compound & symmetry & method & DOS near E$_{F}$ (about ±0.4 eV) [states/eV per atom] \\
\hline
ScPdNiGa & F-43m & r²SCAN & 0.565 \\